formula	space group	case	functional	remark	result
tetragonal Zn3Ge	I4/mmm	-	r²SCAN	-	near-Fermi-level density of states (DOS, window half-width ≈ 0.2 eV) 0.305 states/eV per atom; average Fermi velocity 13.39 10⁵ m/s
β-tritin tetranitride	-	neutral lithium interstitial defect (Li_i), 28-atom supercell, N-rich conditions	PBE+D3(BJ)	doubtful: it includes the strain energy of another functional's geometry	formation energy -1.38 eV
PtPd	-	thin film exposing the (100) face, ≈9-Å-thick layer, film plane {111} in the underlying cubic frame	GGA-PBE	-	a-axis lattice constant 2.790 Å; b-axis lattice constant 4.847 Å; avg. NN distance r_NN 2.762 Å; z_max − z_min of the atomic positions 6.911 Å
monoclinic lanthanum orthotantalate	P21/c	neutral copper interstitial defect (Cu_i), 24 atoms per supercell	GGA-PBE	-	calculated largest E_g near the Fermi energy 2.322 eV; calculated gap between the highest occupied and lowest unoccupied levels 0.000 eV